{"formula": "Sn3MgAg2Se2S6(01-12) surface", "sg": "R-3m", "xc": "r2SCAN", "remark": "may be polar", "specific surface energy [J/m^2]": 0.50}
{"formula": "Al7CuZr4(11-20) surface", "sg": "R-3m", "xc": "r2SCAN", "specific surface energy [J/m^2]": 1.90}